DFT results

We ran r2SCAN+rVV10 with HSE06 band edges on Fd3̄m Si(111) covered by Fm3̄m HgF₂(111) and found that its Ev(film) - Ev(substrate) is -1.54 eV and its Ec(film) - Ec(substrate) is -0.175 eV.

When Pm-3m YB6(110) on Fm-3m NaCl(100) is calculated with r2SCAN+rVV10 with HSE06 band edges (remark: this method failed a lab check: a barrier's change between two metals on one substrate), the electron barrier height is 1.75 eV and the hole barrier height is 4.93 eV.